crystal  space group  case  theory  remark  formation energy [eV]
Ti4SbN2S  #187  neutral interstitial C, 32 atoms per supercell, pure elements as reference  vdW-DF3-opt1  doubtful: it includes the strain energy of another functional's geometry  3.37
K2NbSnO6  #225  neutral Nb vacancy defect, 40 atoms per supercell, pure elements as reference  mBEEF  doubtful: it includes the strain energy of another functional's geometry  20.40